Formula; Space group; System; Theory; Remark; Result
SrFeRuO6; P312; -; r2SCAN0; -; largest spin moment on one atom 3.052 μB
TiCr2Te5S; Cm, No. 8; -; r2SCAN+rVV10; -; net magnetic moment 0.60 μB per atom
Ta4Mo; -; film with its surfaces parallel to the (001) planes, ≈8-Å-thick layer, film plane {100} in the underlying cubic frame, outermost Ta exchanged for Zr; DFT-PBEsol; -; "spin polarisation near the Fermi level 7.91 %; largest spin moment on one atom 0.095 μB"
δ-Al3Ni2; -; substitutional palladium on the aluminum site (PdAl) (6-fold site), 1 of 18 replaced; r2SCAN+rVV10; -; substitution energy 1.76 eV
Ga5NPAs3(010) slab; Cm, No. 8; thickness t = 3.8 Å; WC; -; calculated smallest direct gap 2.151 eV
Y5HfN6(010) slab; C2/m, No. 12; thickness t = 5.1 Å; PET-OMAD-S (machine-learned potential); -; surface energy 2.35 J/m²
MgZnSe2(100) slab; Pmn2_1, No. 31; thickness t = 4.1 Å; r2SCAN+D3(BJ); -; calculated smallest direct gap 3.319 eV
Sr4IrAu; P4/mmm, No. 123; -; DFT-HSE06; doubtful: it includes the strain energy of another functional's geometry; formation energy -0.31 eV per atom
Ca2SeTe; P4/mmm; neutral Te-on-Se antisite, 32-atom cell; DFT-HSE06; -; "calculated widest gap near the Fermi level 2.512 eV; calculated gap between filled and empty levels 2.512 eV"
Cu6InSi; Pmm2, No. 25; -; DFT-HSE06; -; density of states within about 0.4 eV of the Fermi level 0.228 states/eV per atom
In2CrMnO6; P1; N substituting for O (site 4 of 6), 1 in 18; DFT-r2SCAN; -; "lattice constant a 5.196 Å; lattice constant b 5.274 Å; lattice constant c 5.428 Å; mean distance from the doped site to its 4 nearest neighbours 2.073 Å; change in volume per atom -1.113 %"
ZrTi2In5; I4/mmm; (100) surface, 4.3 Å film; DFT (LDA); -; work function 4.21 eV